Task: estimate the PBEsol ΔSCF on r²SCAN+rVV10 geometries result for a surface Ru atom (bonded to 6 Al and 4 Ru, and to F and Ta of the adsorbate; 0.1 Å above the adsorbate-free surface's top heavy atom; one of 2 alike) beside intact adsorbed TaF5 on bare RuAl(110) (coverage 1.00 per nm²) (remark: its lab check passed, but had no case like this).
Answer: ΔEB(Ru 3d5/2) relative to the substrate line 0.18 eV